First-principles data

| Formula | Case | Method | Remark | ω_harm (lowest mode of the band) [1/cm] | Harmonic wavenumber of the highest mode in the band [1/cm] |
|---|---|---|---|---|---|
| clean Si(100)-p(2×2) with buckled dimers | band of the scissor of CH2 bonded to C and N (mixed with the antisymmetric deformation of CH3 bonded to C; antisymmetric deformation of CH3 bonded to N; 2 modes per cell) at the reacting site after the step Hf(NEtMe)4 → Hf(NEtMe)3* + NEtMe*, simulation cell of 1.2 nm² | r²SCAN+rVV10 | the product may have lower forms | 1451 | 1472 |